DFT results

Fe₈Zn [I4/mmm, #139], (100) face, 8.4 Å film | HISS | electronic density of states near the Fermi level (within about 0.2 eV): 0.321 states/eV per atom | spin polarization near the Fermi level: -9.32 % | maximum spin magnetic moment on a single atom: 3.302 Bohr magnetons